We ran r2SCAN on a rhodium-for-silicon substitution (Rh_{Si}) in 3C-silicon carbide (charge +1) and found that its displacement of Rh from the lattice site is 0.00 Å.